Calculated properties

C-doped Cu Σ5(210) GB (interstitial site 1)
functional: PET-MAD (a learned potential)
E_seg per defect: -0.554 eV
specific grain-boundary energy: 0.35 J m-2
grain-boundary free volume: 0.466 Å

O adsorbed on monolayer Tc on Au(111)
functional: HSE06 (VASP)
adsorption energy ΔE_O at θ = 1/4 ML: -4.80 eV

O adsorbed on monolayer Pd on Os/Ru(0001)
functional: PET-MAD (a learned potential)
adsorption energy ΔE_O at θ = 1/4 ML: -1.83 eV
E_ads(O) from 1/4 to 1/2 ML: -1.05 eV
oxygen adsorption energy for the coverage step from 1/2 to 1 ML: 0.215 eV
ν⊥(O) at 1/4 ML: 460 cm-1

Ga for Si in plane 2 (site 1, with 2 Ge and 2 Si as neighbours) at a contact of amorphous Ti0.50(Si,Ge)0.50 on Si0.5Ge0.5, sample 14
functional: r2SCAN (VASP, relaxed)
segregation energy E_seg from the bulk: -0.565 eV
ΦBn shift: 0.189 eV
volume change on adding the dopant: 2.76 Å³